Simulation summary

| Crystal | Case | Theory | Remark | Result |
|---|---|---|---|---|
| Si0.5Ge0.5(100)-(2×1):H (one H per dimer atom) | etch step (*Ge)(*Si)Si(OH)2 + H2O(g) + H2O(g) → (*Si)Si(OH)3 + *GeH + H2O(g) (H2O breaking the Si-Ge back bond, with a second H2O as the proton's relay; once the site has reacted with 1 H2O), Si centre, initial d(Si–O) = 1.64, 1.65 Å, d(Si–Si) = 2.36 Å, d(Si–Ge) = 2.40 Å, breaking the bond initially 2.40 Å long, 1.22 nm² cell | transition-state theory on RPBE//r²SCAN+rVV10 | r2SCAN+rVV10 missed its lab check on barriers; one random arrangement of the alloy | log₁₀ of the surface reaction rate constant k (s⁻¹) from the adsorbed state at 25 °C -15.2; log₁₀ of the surface reaction rate constant k (s⁻¹) from the adsorbed state at 250 °C -3.8; log₁₀ of the surface reaction rate constant k (s⁻¹) from the adsorbed state at 600 °C 2.2 |
| bare monoclinic HfO2(-111) | reaction AlMe2(OiPr) → AlMe(OiPr)* + Me* (dissociative adsorption), 1.31 nm² surface cell | transition-state theory on r²SCAN+rVV10 | this method missed its lab check on barriers; a lower path may exist | log10 k for the surface reaction of the adsorbed reactant (k in s⁻¹, 100 °C) 4.6; log10 k for the surface reaction of the adsorbed reactant (k in s⁻¹, 200 °C) 6.3; log10 k for the surface reaction of the adsorbed reactant (k in s⁻¹, 300 °C) 7.4; log10 k for the surface reaction of the adsorbed reactant (k in s⁻¹, 400 °C) 8.2 |
| (0001) surface of β-Si3N4 covered by 6.0 NH2 and 6.0 NH per nm² | reaction N-ZrCl3* + NH3 + NH3 → N-ZrCl2(NH2)* + NH3·HCl (co-reactant's ligand exchange; following N-H* + ZrCl4 → N-ZrCl3* + HCl; the grafted Zr is bonded to one N and three NH2 of the surface), surface cell area 1.50 nm² | transition-state theory on RPBE//r²SCAN+rVV10 | r2SCAN+rVV10 missed its lab check on barriers; the products lie above the transition state | log10 k (s⁻¹) for barrier crossing from the adsorbed state, 100 °C -1.2; log10 k (s⁻¹) for barrier crossing from the adsorbed state, 200 °C 1.2; log10 k (s⁻¹) for barrier crossing from the adsorbed state, 300 °C 2.7; log10 k (s⁻¹) for barrier crossing from the adsorbed state, 400 °C 3.8 |
| In0.5Ga0.5P(001)-2×2:H | reaction Ga(C2H5)3(g) + H* → Ga(C2H5)2* + C2H6(g) (exchange with a surface group; the molecule's C atom bonds to the surface group's H atom, and the rest of the molecule stays on the surface) at a surface P atom, one H adsorbed on each dimer, 1.28 nm² slab cell | transition-state theory on r²SCAN+rVV10 | not checked against measurements; one random arrangement of the alloy | log10 k (s⁻¹) for barrier crossing from the adsorbed state, 400 °C 6.0; log10 k (s⁻¹) for barrier crossing from the adsorbed state, 550 °C 7.2; log10 k (s⁻¹) for barrier crossing from the adsorbed state, 700 °C 8.1 |
| low-cristobalite SiO2(101) carrying 4.9 single (Q³) SiOH groups per 100 Å² | reaction O-BMe2* + NH3 → O-BMe(NH2)* + CH4 (co-reactant's ligand exchange; following O-H* + BMe3 → O-BMe2* + CH4; the grafted B is bonded to one O of the surface), 1.63 nm² surface cell | transition-state theory on r²SCAN+rVV10 | this method missed its lab check on barriers | log10 k for the surface reaction of the adsorbed reactant (k in s⁻¹, 300 °C) -1.2; log10 k for the surface reaction of the adsorbed reactant (k in s⁻¹, 400 °C) 0.7 |
| pristine AlN(10-10) | reaction AlCl3(g) → AlCl2* + Cl* (dissociative adsorption; AlCl2 goes to the N atom and Cl to the Al atom) at two top atoms that face each other across a trough (bare Al and bare N), 1.23 nm² surface cell | transition-state theory on rev-vdW-DF2//r²SCAN+rVV10 | r2SCAN+rVV10 missed its lab check on barriers | log10 k for the surface reaction of the adsorbed reactant (k in s⁻¹, 1100 °C) 12.1; log10 k for the surface reaction of the adsorbed reactant (k in s⁻¹, 1350 °C) 12.2; log10 k for the surface reaction of the adsorbed reactant (k in s⁻¹, 1600 °C) 12.2 |
| hydroxylated (0001) slab of hexagonal La2O3 bearing 10.0 OH per square nanometer of surface | reaction O-H* + O-Zr(C5H5)(NMe2)2* → (O)2Zr(C5H5)(NMe2)* + HNMe2 (later ligand exchange; following O-H* + ZrCp(NMe2)3 → O-Zr(C5H5)(NMe2)2* + HNMe2; the grafted Zr is bonded to one O and one OH of the surface), surface cell area 1.20 nm² | transition-state theory on RPBE//r²SCAN+rVV10 | r2SCAN+rVV10 missed its lab check on barriers; may be largely strain; other bonds change too; the products lie above the transition state; this method's largest rise lies between other states | log10 of the rate constant in s⁻¹ from the start of the path at 100 °C 10.5; log10 of the rate constant in s⁻¹ from the start of the path at 200 °C 11.0; log10 of the rate constant in s⁻¹ from the start of the path at 300 °C 11.4; log10 of the rate constant in s⁻¹ from the start of the path at 400 °C 11.6 |
| clean Si0.5Ge0.5(001)-(2×1) strained to Si (−2.0%) | reaction Se (adatom) + Si (top layer) → Se (top layer) + Si (adatom) (an adatom's exchange into the top layer), surface cell area 2.36 nm² | transition-state theory on rev-vdW-DF2//r²SCAN+rVV10 | not checked against measurements; its electronic state is in doubt; one random arrangement of the alloy | log10(k/s⁻¹) at 400 °C 2.0; log10(k/s⁻¹) at 600 °C 4.5; log10(k/s⁻¹) at 800 °C 6.1; log10(k/s⁻¹) at 1000 °C 7.2 |
| Si(111):Br (1 Br per top Si) | etch step (*Si)3SiBr + H2O(g) + H2O(g) → (*Si)3Si(OH) + HBr(g) + H2O(g) (H2O replacing Br, with a second H2O as the proton's relay), 1.15 nm² supercell | transition-state theory on rev-vdW-DF2//r²SCAN+rVV10 | r2SCAN+rVV10 missed its lab check on barriers | log₁₀ of the surface reaction rate constant k (s⁻¹) from the adsorbed state at 25 °C -15.7; log₁₀ of the surface reaction rate constant k (s⁻¹) from the adsorbed state at 250 °C -5.8; log₁₀ of the surface reaction rate constant k (s⁻¹) from the adsorbed state at 600 °C -0.7 |
| hydroxylated α-Al2O3(0001), with 15.3 bridging OH per nm² | reaction O-H* + O-Zr(OH)3* → (O)2Zr(OH)2* + H2O (condensation; following O-H* + ZrCl4 → O-ZrCl3* + HCl and then O-ZrCl3* + H2O → O-ZrCl2(OH)* + HCl and then O-ZrCl2(OH)* + H2O → O-ZrCl(OH)2* + HCl and then O-ZrCl(OH)2* + H2O → O-Zr(OH)3* + HCl; the grafted Zr is bonded to one O and two OH of the surface), 1.37 nm² cell | transition-state theory on r²SCAN+rVV10 | not checked against measurements; the products lie above the transition state | log10 of the barrier-crossing rate constant (k in s⁻¹) at 100 °C 5.9; log10 of the barrier-crossing rate constant (k in s⁻¹) at 200 °C 7.4; log10 of the barrier-crossing rate constant (k in s⁻¹) at 300 °C 8.5; log10 of the barrier-crossing rate constant (k in s⁻¹) at 400 °C 9.2 |
| clean AlAs(001) with the c(4×4)β reconstruction | reaction Ga(C2H5)3(g) → Ga(C2H5)2* + C2H5* (dissociative adsorption) at the two atoms of one dimer (bare As and bare As), middle dimer of the dimer group, 1.28 nm² slab cell | transition-state theory on HSE06-D3(BJ)//r²SCAN+rVV10 | r2SCAN+rVV10 missed its lab check on barriers | log10 k (s⁻¹) for barrier crossing from the adsorbed state, 400 °C 2.9; log10 k (s⁻¹) for barrier crossing from the adsorbed state, 550 °C 4.7; log10 k (s⁻¹) for barrier crossing from the adsorbed state, 700 °C 5.9 |
| bixbyite-structure In2O3(111) fluorinated to 3.4 F per nm² | ligand transfer F* + AlCl(CH3)2 → CH3* + AlFCl(CH3), which hands CH3 to a top In atom (originally bonded to 3 O and 3 F; already with 2 CH3 in place of as many F; already 2.7 Å from its original site), surface unit cell of 1.78 nm² | transition-state theory on rev-vdW-DF2//r²SCAN+rVV10 | r2SCAN+rVV10 missed its lab check on barriers; the barrier may be largely the molecule's release from another site; the products lie above the transition state; the reagent may bind far more strongly at the surface's O | log10 k (k in s⁻¹) at 150 °C, starting from the adsorbed state -5.2; log10 k (k in s⁻¹) at 250 °C, starting from the adsorbed state -1.9; log10 k (k in s⁻¹) at 350 °C, starting from the adsorbed state 0.3 |
| bare Cu2O(111) | reaction InMe3 → InMe2* + Me* (dissociative adsorption), 1.24 nm² surface cell | transition-state theory on r²SCAN+rVV10 | this method missed its lab check on barriers; a lower path may exist; a more strongly bound state lies off this path; the gas binds more strongly elsewhere, from where a barrier would be higher; the reference surface relaxed to a lower form; the surface rearranged as it relaxed | log10 k for the surface reaction of the adsorbed reactant (k in s⁻¹, 100 °C) 7.6; log10 k for the surface reaction of the adsorbed reactant (k in s⁻¹, 200 °C) 8.6; log10 k for the surface reaction of the adsorbed reactant (k in s⁻¹, 300 °C) 9.3; log10 k for the surface reaction of the adsorbed reactant (k in s⁻¹, 400 °C) 9.7 |
| fluorinated (110) face of rutile-phase SnO2 carrying 9.3 fluorine atoms per square nanometer | ligand transfer F* + Hhfac → hfac* + HF, which hands hfac to a top Sn atom (originally bonded to 5 O and 1 F), surface unit cell of 1.29 nm² | transition-state theory on HSE06-D3(BJ)//r²SCAN+rVV10 | r2SCAN+rVV10 missed its lab check on barriers; a lower path may exist; sensitive to the slab's thickness | log10 k (k in s⁻¹) at 150 °C, starting from the adsorbed state 0.5; log10 k (k in s⁻¹) at 250 °C, starting from the adsorbed state 2.8; log10 k (k in s⁻¹) at 350 °C, starting from the adsorbed state 4.3 |
| bare Al(111) | reaction Me* + H* → CH4 (ligand's removal by adsorbed hydrogen; following CH4 → Me* + H*), 1.10 nm² cell | transition-state theory on r²SCAN+rVV10 | not checked against measurements | log10(k/s⁻¹) at 100 °C 0.0; log10(k/s⁻¹) at 200 °C 2.8; log10(k/s⁻¹) at 300 °C 4.6; log10(k/s⁻¹) at 400 °C 5.8 |
| TiN(111) where the next N layer is entirely NH | reaction N-H* + Zr(NMe2)4 → N-Zr(NMe2)3* + HNMe2 (first ligand exchange), surface cell area 0.93 nm² | transition-state theory on r²SCAN+rVV10 | this method missed its lab check on barriers; a higher saddle may lie on the way; crowded by its periodic images | log10 k (s⁻¹) for barrier crossing from the adsorbed state, 100 °C 6.8; log10 k (s⁻¹) for barrier crossing from the adsorbed state, 200 °C 7.9; log10 k (s⁻¹) for barrier crossing from the adsorbed state, 300 °C 8.6; log10 k (s⁻¹) for barrier crossing from the adsorbed state, 400 °C 9.1 |